Calculated properties

According to HSE06, Rb2HfW3O12 (space group R-3m) has a calculated minimum vertical gap between the valence and conduction bands of 4.01 eV, a bandgap calculated with spin–orbit coupling (SOC) of 3.76 eV and a calculated direct band gap with SOC of 3.98 eV.
At the r2SCAN level, iron thioindate (space group Fd-3m) shows an incompressibility of 77 GPa.